Cu(111) (bare) versus SiOCH, represented by methylated amorphous SiO2 with 2.8 Si–CH3 and 1.4 OH per nm², initial uptake of bis(ethylcyclopentadienyl)ruthenium after the inhibitor butylphosphonic acid (100 Pa; a full layer wherever it stays), at 10 Pa precursor / transition-state theory on r2SCAN+rVV10 (no better than guessing on published processes) (remark: this method missed its lab check on sticking probabilities; first steps on ideal surfaces, not a film's selectivity; one patch of a glass that a learned potential made; the slab may have a lower form; this approach missed its lab check on selectivity; uptake on Cu(111) is rough) / log10 of the uptake rate on Cu(111) over that on SiOCH (150 °C) -23.9 / log10 of the uptake rate on Cu(111) over that on SiOCH (250 °C) -19.3 / log10 of the uptake rate on Cu(111) over that on SiOCH (350 °C) -16.1